Formula; Space group; Theory; Non-polar reference's energy above the crystal [meV/atom]
majindeite (Mg₂Mo₃O₈); -; r2SCAN+U; 157
Ba₂YGaTe₅; Cmc2₁; r2SCAN+rVV10; 141